Relaxed structures from a DFT study of interstitial Ni at the As core of the Lomer edge dislocation in GaAs (F-43m)

They can include metastable forms and reference structures, such as a clean host or a free molecule. Learned potentials proposed many of the starting structures, and made any amorphous part.

The defect in the dipole's cell (As280Ga280Ni), relaxed in r2SCAN:
561
Lattice="19.9079 -20.1493 -2.0116 19.9108 20.1493 1.9971 0 0 16.0337" pbc="T T T"
Ga 19.957 -18 -0.009
As 22.049 -16.564 -0.01
As 18.079 -16.51 -0.009
Ga 20.437 -12.252 -0.01
Ga 24.427 -12.287 -0.014
Ga 16.541 -12.146 -0.007
Ga 12.629 -11.984 -0.006
As 26.505 -10.889 -0.018
As 18.527 -10.758 -0.008
As 22.449 -10.815 -0.013
As 10.615 -10.678 -0.005
As 14.635 -10.683 -0.007
Ga 8.636 -6.679 -0.004
Ga 12.597 -6.678 -0.006
Ga 16.494 -6.568 -0.007
Ga 20.362 -6.478 -0.008
Ga 24.375 -6.463 -0.005
Ga 28.462 -6.36 0.011
Ga 32.594 -6.37 -0.009
As 10.616 -5.363 -0.004
As 6.731 -5.227 -0.004
As 14.501 -5.227 -0.005
As 18.349 -5.039 -0.007
As 22.31 -5.026 -0.005
As 26.348 -4.957 0.01
As 34.716 -4.977 -0.014
As 30.541 -4.834 0.011
Ga 9.4 -1.239 -0.005
Ga 11.833 -1.239 -0.004
Ga 5.561 -0.822 -0.002
Ga 15.671 -0.822 -0.007
Ga 1.554 -0.741 -0.002
Ga 19.681 -0.74 -0.007
Ga 23.715 -0.692 -0.005
Ga 37.345 -0.694 -0.019
Ga 27.836 -0.648 0.044
Ga 33.269 -0.611 -0.029
As 19.571 -19.401 1.997
Ga 18.293 -15.095 1.996
Ga 22.258 -15.141 1.995
As 20.328 -13.673 1.995
As 24.345 -13.737 1.993
As 16.473 -13.524 1.998
Ga 18.524 -9.365 1.997
Ga 22.445 -9.373 1.992
Ga 26.484 -9.409 1.986
Ga 10.616 -9.336 2
Ga 14.623 -9.337 1.998
As 8.608 -8.02 2.001
As 12.622 -8.019 1.999
As 16.573 -7.937 1.998
As 20.462 -7.904 1.995
As 24.452 -7.938 1.99
As 28.495 -7.9 1.982
Ga 10.615 -4.031 2
Ga 6.85 -3.867 2
Ga 14.381 -3.866 1.999
Ga 18.143 -3.627 1.997
Ga 22.096 -3.596 1.999
Ga 26.157 -3.507 2.027
Ga 34.911 -3.521 1.982
Ga 30.753 -3.412 2.038
As 8.793 -2.513 1.999
As 12.437 -2.514 2
As 5.131 -2.214 2.002
As 16.099 -2.212 1.998
As 20.023 -2.144 1.999
As 24.008 -2.109 2.003
As 37.04 -2.112 1.989
As 32.94 -2.016 1.983
Ga 8.185 1.912 2.001
Ga 13.041 1.912 1.997
Ga 4.059 2.1 2.002
Ga 17.164 2.103 1.995
Ga 21.169 2.155 1.992
Ga 35.931 2.211 1.989
Ga 25.075 2.252 1.968
Ga 28.784 2.687 2.001
Ga 32.249 2.666 2.003
As 10.613 3.111 1.999
As 6.243 3.47 2.001
As 14.981 3.472 1.997
As 19.079 3.59 1.995
As 23.029 3.667 1.986
As 26.759 3.937 1.99
As 34.273 3.922 1.995
As 30.524 4.274 1.992
Ga 8.598 7.721 1.999
Ga 12.632 7.72 1.998
Ga 16.711 7.864 1.995
Ga 20.7 7.903 1.994
Ga 24.597 8.005 1.992
Ga 28.511 8.165 1.993
As 10.617 9.246 1.998
As 14.634 9.262 1.993
As 18.688 9.338 1.996
As 22.611 9.394 1.994
As 26.505 9.467 1.994
Ga 24.65 13.581 1.994
Ga 16.78 13.675 1.996
Ga 20.784 13.67 1.996
As 18.837 15.12 1.997
As 22.795 15.11 1.996
As 28.107 -1.987 2.146
Ga 19.957 -18 4.002
As 22.048 -16.564 4
As 18.079 -16.51 4.001
Ga 20.437 -12.251 4.001
Ga 24.426 -12.286 3.999
Ga 16.541 -12.147 4.002
Ga 12.629 -11.984 4.004
As 26.504 -10.888 3.998
As 18.527 -10.758 4.002
As 22.448 -10.814 3.999
As 10.615 -10.678 4.004
As 14.635 -10.683 4.003
Ga 8.636 -6.679 4.005
Ga 12.595 -6.678 4.003
Ga 16.49 -6.569 4.003
Ga 20.354 -6.481 4
Ga 24.353 -6.488 3.999
Ga 28.418 -6.441 3.998
Ga 32.687 -6.423 3.996
As 10.615 -5.363 4.004
As 6.733 -5.226 4.005
As 14.499 -5.226 4.003
As 18.344 -5.039 4.001
As 22.3 -5.032 4
As 26.322 -5.003 3.998
As 30.538 -5.035 3.997
As 34.746 -4.966 3.996
Ni 29.51 -2.925 3.996
Ga 9.397 -1.24 4.004
Ga 11.829 -1.24 4.004
Ga 5.561 -0.822 4.007
Ga 15.66 -0.821 4.002
Ga 1.556 -0.741 4.008
Ga 19.656 -0.737 4.001
Ga 23.662 -0.684 4
Ga 37.348 -0.692 3.994
Ga 33.269 -0.613 3.996
Ga 27.584 -0.479 3.998
As 7.754 0.532 4.006
As 13.47 0.533 4.003
As 3.687 0.697 4.008
As 17.529 0.701 4.001
As 21.539 0.759 4
As 35.45 0.822 3.994
As 25.475 0.92 4
As 29.243 1.344 3.998
As 31.744 1.313 3.996
Ga 10.614 4.636 4.004
Ga 6.402 4.912 4.005
Ga 14.824 4.913 4.002
Ga 18.875 5.012 4.001
Ga 22.835 5.069 4
Ga 26.672 5.305 3.998
Ga 34.37 5.3 3.996
Ga 30.524 5.573 3.997
As 8.58 6.216 4.004
As 12.647 6.217 4.003
As 16.788 6.414 4.002
As 20.8 6.485 4.001
As 24.66 6.633 3.999
As 28.514 6.832 3.998
As 32.534 6.832 3.996
Ga 10.617 10.743 4.006
Ga 14.655 10.744 3.997
Ga 18.695 10.779 4.001
Ga 22.617 10.785 3.999
Ga 26.518 10.811 3.999
As 16.688 12.216 4.001
As 20.679 12.247 4
As 24.568 12.213 3.999
As 12.647 12.26 3.994
Ga 22.998 16.522 4
Ga 19.047 16.55 4.001
As 21.116 18.003 4
As 28.107 -1.988 5.851
As 19.569 -19.401 6.007
Ga 18.293 -15.095 6.006
Ga 22.258 -15.141 6.005
As 20.329 -13.673 6.005
As 24.345 -13.737 6.005
As 16.472 -13.526 6.006
Ga 18.524 -9.365 6.007
Ga 22.445 -9.372 6.007
Ga 26.484 -9.409 6.01
Ga 10.616 -9.337 6.009
Ga 14.623 -9.338 6.008
As 8.608 -8.02 6.01
As 12.622 -8.02 6.008
As 16.573 -7.937 6.007
As 20.462 -7.904 6.006
As 24.452 -7.938 6.007
As 28.495 -7.9 6.013
Ga 10.615 -4.03 6.008
Ga 6.85 -3.866 6.01
Ga 14.381 -3.866 6.008
Ga 18.144 -3.626 6.005
Ga 22.096 -3.596 6.001
Ga 26.157 -3.508 5.969
Ga 34.91 -3.52 6.01
Ga 30.752 -3.412 5.955
As 8.793 -2.512 6.009
As 12.437 -2.513 6.009
As 5.131 -2.213 6.011
As 16.099 -2.212 6.006
As 20.024 -2.144 6.003
As 24.008 -2.109 5.996
As 37.04 -2.112 6
As 32.939 -2.015 6.009
Ga 8.185 1.912 6.011
Ga 13.041 1.912 6.008
Ga 4.059 2.1 6.012
Ga 17.164 2.103 6.007
Ga 21.169 2.155 6.009
Ga 35.931 2.211 5.999
Ga 25.075 2.252 6.032
Ga 28.784 2.687 5.995
Ga 32.249 2.667 5.99
As 10.613 3.111 6.009
As 6.243 3.47 6.01
As 14.981 3.471 6.008
As 19.079 3.59 6.007
As 23.029 3.668 6.016
As 26.759 3.937 6.007
As 34.273 3.922 5.996
As 30.524 4.274 6.002
Ga 8.596 7.718 6.009
Ga 12.634 7.718 6.008
Ga 16.711 7.865 6.008
Ga 20.7 7.903 6.007
Ga 24.597 8.005 6.006
Ga 28.511 8.165 6.003
As 10.616 9.241 6.009
As 14.633 9.264 6.008
As 18.688 9.338 6.007
As 22.611 9.394 6.005
As 26.505 9.467 6.004
Ga 24.653 13.58 6.004
Ga 16.796 13.669 6.007
Ga 20.791 13.668 6.006
As 18.847 15.12 6.006
As 22.799 15.11 6.005
Ga 19.957 -18.001 8.011
As 22.049 -16.564 8.01
As 18.08 -16.51 8.011
Ga 20.437 -12.251 8.011
Ga 24.427 -12.286 8.012
Ga 16.541 -12.148 8.011
Ga 12.629 -11.986 8.014
As 26.505 -10.889 8.014
As 18.527 -10.759 8.011
As 22.449 -10.815 8.011
As 10.615 -10.678 8.014
As 14.635 -10.684 8.012
Ga 8.636 -6.678 8.014
Ga 12.597 -6.677 8.012
Ga 16.494 -6.567 8.011
Ga 20.362 -6.478 8.009
Ga 24.375 -6.463 8.002
Ga 28.461 -6.36 7.984
Ga 32.594 -6.37 8.002
As 10.616 -5.363 8.013
As 6.731 -5.226 8.014
As 14.502 -5.226 8.012
As 18.35 -5.039 8.009
As 22.309 -5.026 8.005
As 26.347 -4.957 7.987
As 34.715 -4.976 8.005
As 30.54 -4.833 7.983
Ga 9.4 -1.238 8.013
Ga 11.833 -1.239 8.014
Ga 5.561 -0.822 8.016
Ga 15.671 -0.821 8.011
Ga 1.554 -0.741 8.018
Ga 19.681 -0.74 8.009
Ga 23.715 -0.692 8.005
Ga 37.345 -0.694 8.008
Ga 27.836 -0.648 7.952
Ga 33.269 -0.611 8.021
As 7.754 0.531 8.015
As 13.476 0.532 8.011
As 3.686 0.697 8.017
As 17.545 0.698 8.009
As 21.573 0.75 8.008
As 25.616 0.815 7.992
As 35.452 0.824 8.007
As 29.282 1.33 7.991
As 31.772 1.332 7.997
Ga 10.614 4.636 8.014
Ga 6.402 4.912 8.015
Ga 14.826 4.912 8.013
Ga 18.877 5.011 8.013
Ga 22.835 5.068 8.021
Ga 26.679 5.305 8.011
Ga 34.368 5.297 8.002
Ga 30.526 5.572 8.007
As 8.58 6.216 8.015
As 12.648 6.217 8.014
As 16.79 6.414 8.013
As 20.802 6.486 8.015
As 24.663 6.63 8.011
As 28.517 6.833 8.008
As 32.535 6.832 8.006
Ga 10.617 10.743 8.012
Ga 14.655 10.745 8.018
Ga 18.696 10.779 8.013
Ga 22.618 10.785 8.01
Ga 26.519 10.811 8.009
As 16.688 12.216 8.014
As 20.679 12.247 8.011
As 24.569 12.213 8.008
As 12.646 12.261 8.022
Ga 22.998 16.522 8.009
Ga 19.047 16.551 8.011
As 21.116 18.003 8.01
As 19.562 -19.404 10.014
Ga 18.294 -15.094 10.014
Ga 22.26 -15.14 10.015
As 20.33 -13.672 10.015
As 24.347 -13.736 10.015
As 16.473 -13.525 10.015
Ga 18.528 -9.364 10.015
Ga 22.454 -9.363 10.011
Ga 26.501 -9.382 10.008
Ga 30.524 -9.389 10.007
Ga 10.617 -9.335 10.017
Ga 14.626 -9.336 10.015
As 8.609 -8.019 10.018
As 12.624 -8.019 10.016
As 16.576 -7.936 10.015
As 20.467 -7.901 10.014
As 24.462 -7.921 10.009
As 28.513 -7.855 10.001
Ga 10.617 -4.03 10.017
Ga 6.849 -3.865 10.018
Ga 14.386 -3.865 10.016
Ga 18.157 -3.625 10.013
Ga 22.127 -3.594 10.01
Ga 26.218 -3.518 10.003
Ga 34.844 -3.519 10.009
Ga 30.532 -3.354 10.003
As 8.793 -2.512 10.017
As 12.441 -2.513 10.017
As 5.126 -2.214 10.02
As 16.108 -2.214 10.014
As 20.044 -2.147 10.013
As 24.055 -2.115 10.008
As 37.004 -2.117 10.008
As 28.226 -2.026 9.991
As 32.842 -2.023 10.01
Ga 8.186 1.912 10.02
Ga 13.047 1.911 10.016
Ga 4.059 2.1 10.022
Ga 17.175 2.1 10.015
Ga 21.187 2.148 10.014
Ga 25.127 2.195 10.005
Ga 35.934 2.21 10.011
Ga 28.79 2.662 10.005
Ga 32.259 2.671 10.004
As 10.615 3.11 10.018
As 6.244 3.47 10.02
As 14.988 3.47 10.017
As 19.093 3.586 10.015
As 23.066 3.635 10.012
As 26.77 3.921 10.008
As 34.281 3.925 10.008
As 30.522 4.263 10.006
Ga 8.599 7.721 10.019
Ga 12.633 7.72 10.019
Ga 16.712 7.864 10.019
Ga 20.701 7.903 10.019
Ga 24.599 8.004 10.015
Ga 28.513 8.165 10.013
As 10.617 9.247 10.02
As 14.634 9.262 10.022
As 18.689 9.338 10.019
As 22.613 9.393 10.015
As 26.506 9.466 10.013
Ga 24.65 13.582 10.012
Ga 16.78 13.677 10.018
Ga 20.784 13.671 10.015
As 18.837 15.121 10.014
As 22.795 15.111 10.013
Ga 19.957 -18.002 12.016
As 22.048 -16.566 12.016
As 18.08 -16.511 12.016
Ga 24.433 -12.276 12.016
Ga 20.441 -12.248 12.017
Ga 16.542 -12.147 12.02
Ga 12.63 -11.985 12.018
As 26.513 -10.871 12.015
As 18.529 -10.758 12.019
As 22.453 -10.808 12.016
As 10.616 -10.678 12.02
As 14.636 -10.684 12.018
Ga 8.636 -6.677 12.022
Ga 12.598 -6.676 12.02
Ga 16.497 -6.566 12.019
Ga 20.366 -6.475 12.017
Ga 24.377 -6.462 12.015
Ga 28.469 -6.366 12.014
Ga 32.585 -6.371 12.013
As 10.616 -5.363 12.021
As 6.731 -5.226 12.022
As 14.503 -5.226 12.02
As 18.353 -5.038 12.018
As 22.315 -5.024 12.017
As 26.356 -4.967 12.015
As 34.702 -4.974 12.013
As 30.531 -4.846 12.014
Ga 9.401 -1.238 12.021
Ga 11.834 -1.239 12.021
Ga 5.559 -0.822 12.024
Ga 15.676 -0.822 12.019
Ga 1.549 -0.742 12.025
Ga 19.689 -0.742 12.018
Ga 23.726 -0.7 12.016
Ga 37.334 -0.697 12.011
Ga 27.817 -0.629 12.015
Ga 33.244 -0.62 12.013
As 7.753 0.53 12.023
As 13.48 0.53 12.02
As 3.683 0.695 12.025
As 17.551 0.696 12.018
As 21.583 0.745 12.017
As 25.622 0.814 12.017
As 35.439 0.818 12.011
As 29.284 1.332 12.015
As 31.772 1.337 12.013
Ga 10.616 4.637 12.022
Ga 6.404 4.913 12.024
Ga 14.828 4.912 12.021
Ga 18.883 5.009 12.019
Ga 22.851 5.048 12.018
Ga 26.681 5.292 12.015
Ga 34.37 5.298 12.013
Ga 30.523 5.56 12.014
As 8.582 6.219 12.024
As 12.65 6.218 12.023
As 16.794 6.412 12.021
As 20.814 6.474 12.018
As 24.668 6.623 12.016
As 28.516 6.826 12.015
As 32.531 6.826 12.013
Ga 14.645 10.76 12.02
Ga 18.691 10.784 12.02
Ga 22.616 10.788 12.017
Ga 26.519 10.813 12.016
As 16.684 12.221 12.021
As 20.676 12.248 12.018
As 24.568 12.214 12.016
As 12.635 12.282 12.018
Ga 22.989 16.523 12.018
Ga 19.023 16.553 12.019
As 21.102 18.002 12.018
As 19.568 -19.402 14.021
Ga 18.293 -15.095 14.02
Ga 22.259 -15.141 14.019
As 20.329 -13.673 14.02
As 24.346 -13.737 14.016
As 16.472 -13.526 14.024
Ga 18.528 -9.363 14.022
Ga 22.454 -9.363 14.021
Ga 26.501 -9.382 14.022
Ga 30.524 -9.389 14.021
Ga 10.616 -9.336 14.024
Ga 14.624 -9.337 14.022
As 8.608 -8.02 14.026
As 12.623 -8.02 14.024
As 16.575 -7.937 14.023
As 20.467 -7.9 14.021
As 24.462 -7.921 14.022
As 28.513 -7.855 14.028
Ga 10.617 -4.03 14.025
Ga 6.849 -3.865 14.026
Ga 14.386 -3.865 14.024
Ga 18.158 -3.626 14.022
Ga 22.127 -3.594 14.023
Ga 26.219 -3.518 14.027
Ga 34.844 -3.519 14.016
Ga 30.533 -3.354 14.025
As 8.793 -2.512 14.025
As 12.441 -2.514 14.026
As 5.126 -2.214 14.028
As 16.108 -2.214 14.023
As 20.044 -2.147 14.023
As 24.055 -2.114 14.025
As 37.004 -2.117 14.015
As 28.226 -2.026 14.039
As 32.842 -2.023 14.016
Ga 8.186 1.911 14.027
Ga 13.047 1.911 14.023
Ga 4.059 2.099 14.028
Ga 17.175 2.099 14.021
Ga 21.187 2.147 14.021
Ga 25.127 2.195 14.029
Ga 35.933 2.21 14.012
Ga 28.79 2.662 14.025
Ga 32.259 2.67 14.023
As 10.616 3.109 14.025
As 6.244 3.469 14.027
As 14.988 3.469 14.023
As 19.093 3.584 14.022
As 23.066 3.635 14.023
As 26.77 3.921 14.022
As 34.28 3.925 14.018
As 30.522 4.263 14.022
Ga 8.6 7.728 14.026
Ga 12.63 7.727 14.024
Ga 16.709 7.869 14.022
Ga 20.7 7.903 14.017
Ga 24.599 8.004 14.017
Ga 28.513 8.165 14.017
As 10.615 9.257 14.025
As 14.63 9.271 14.024
As 18.688 9.338 14.021
As 22.612 9.393 14.019
As 26.506 9.466 14.018
Ga 24.649 13.583 14.02
Ga 16.772 13.682 14.024
Ga 20.781 13.672 14.022
As 18.831 15.122 14.023
As 22.792 15.111 14.021
As 7.754 0.531 16.031
As 13.477 0.532 16.028
As 3.686 0.696 16.032
As 17.545 0.697 16.026
As 21.573 0.749 16.026
As 25.616 0.815 16.042
As 35.452 0.823 16.016
As 29.282 1.33 16.039
As 31.772 1.332 16.029
Ga 10.614 4.637 16.028
Ga 6.404 4.913 16.03
Ga 14.825 4.913 16.026
Ga 18.877 5.011 16.023
Ga 22.835 5.068 16.013
Ga 26.679 5.305 16.02
Ga 34.368 5.296 16.024
Ga 30.526 5.572 16.021
As 8.581 6.219 16.028
As 12.648 6.218 16.026
As 16.79 6.413 16.024
As 20.802 6.485 16.02
As 24.663 6.629 16.021
As 28.517 6.833 16.021
As 32.535 6.831 16.02
Ga 14.645 10.76 16.028
Ga 18.692 10.781 16.025
Ga 22.616 10.786 16.023
Ga 26.518 10.812 16.023
As 16.685 12.219 16.026
As 20.676 12.247 16.025
As 24.568 12.213 16.023
As 12.635 12.282 16.031
Ga 22.989 16.523 16.026
Ga 19.023 16.553 16.027
As 21.102 18.001 16.026
